{"compound": "(010)-oriented monoclinic Al2GeSiO7 surface", "space_group": "Cm", "system": "3.9 Å thick film", "method": "HSE06@PBE", "theoretical smallest direct gap [eV]": 2.953}